Within DFT (r2SCAN), Ca2PuTiN4 (space group P2/m) is found to have a Fermi-level DOS including spin-orbit effects of 0.19 per eV per atom.
orthorhombic BaCe2O4 (space group Pnma, #62) was studied in r²SCAN+U, where its effective density of states in the valence band at 300 K equals 1.7e+21 cm^-3 and its spacing between the uppermost valence band and the next one of like spin equals 0.00 eV.
Within r²SCAN shifted to the HSE06 gap, monoclinic F2O2TlV (space group P21/m, #11) is found to have an optical absorption edge at 1 μm⁻¹ (direct transitions only) of 3.47 eV, a calculated offset of the absorption onset above the band gap of 0.65 eV, an optical absorption edge at 10 μm⁻¹ (direct transitions only) of 3.55 eV, a linear absorption coefficient (direct transitions, 589 nm) of 0.00 per μm and a theoretical maximum power conversion efficiency of a 0.5 μm thick solar cell from direct absorption of 1.1 %.
Within DFT (r2SCAN), Zr3CuS (space group Cmcm) is found to have a plasma energy of 2.70 eV, an rms band velocity at the Fermi level of 2.31 ×10⁵ m/s, a ρλ of 16.9 ×10⁻¹⁶ Ω m², a smallest principal plasma frequency of 2.09 eV, a largest intraband plasma frequency of 3.41 eV and a product of bulk resistivity and mean free path (ρ_0λ) along the optimal axis of 11.5 ×10⁻¹⁶ Ω m².
Within DFT (r2SCAN), hexagonal AuMgSr (space group P-62m, #189) is found to have a maximum ρλ over the transport axes of 21.5 ×10⁻¹⁶ Ω m².
orthorhombic Ga3La2Ni4 (space group Cmce, #64) was studied in DFT (r2SCAN), where its reflectivity (450 nm) equals 50 %, its reflectivity (550 nm) equals 54 %, its reflectivity (633 nm) equals 57 % and its reflectivity (650 nm) equals 56 %.
Within DFT (r2SCAN), Sc7Pt2Se2 (space group Imm2) is found to have a second-order elastic constant C44 of 34.8 GPa, a second-order elastic constant C55 of 50.4 GPa and a second-order elastic constant C66 of 60.2 GPa.
KGaPu2Cl8 (space group P2/m) was studied in r²SCAN+rVV10, where its effective density of states in the valence band at 300 K equals 2.6e+20 cm^-3, its spacing between the uppermost valence band and the next one of like spin equals 0.01 eV and its energy offset to the valence-band maximum of the other spin channel equals 0.78 eV.